Calculated properties

crystal & case & functional & remark & energy of the final state relative to the neutral passivated site alone and a hole at the valence edge of GaAs [eV] \\
\hline
Ga dangling bond (two As and one O neighbours) near the interface of Al₂O₃ on Ga-terminated GaAs(001) & 0.8 Å into the GaAs from interface 1, the upper cation-terminated (001) face of GaAs against Al2O3, total charge +1, reaction: Ga-H → bare Ga + H in a nearby bond & HSE06 & one path at one site in one model; the bonds that change differ from those named; the products have a lower arrangement; not checked against measurements & 1.10 \\